Calculated properties

## rhombohedral intermetallic CaSn8 (R-3m)
r²SCAN results
formation energy from the elements: -0.14 eV atom⁻¹

## rhombohedral NbVC2 (niobium vanadium carbide) (R-3m), double counting: fixed, bands: pbesol, kelvin: 600
PBEsol+DMFT at 600 K with a fixed double counting results
relative DMFT spectral weight of the magnetic ions at the poorer gap edge (taken as 0 for no gap or a gap set by a wide band): 0.00 %